First-principles data

B6O (space group R-3m) | DFT-r2SCAN | mass density 2.62 g/cm^3 | energy above the lowest-energy combination of other phases -40 meV/atom | E_coh 6.43 eV atom⁻¹ [experiment: density 2.65 g/cm³ (B4C type, powder, calculated from cell for B12O2, X-ray density)]
tetragonal ZnMg3Ge4As8 (space group P-4) | r2SCAN+rVV10 | formation energy -0.30 eV atom⁻¹
RhP2 (space group Pa-3) | optB86b-vdW | net magnetization 0.00 μB/atom
hexagonal ordered CuSe0.75S0.25 (space group P63/mmc), wavelength: 1064, thickness: 10 | r2SCAN+rVV10, from the optical spectrum | plasma frequency of the Drude term 3.03 eV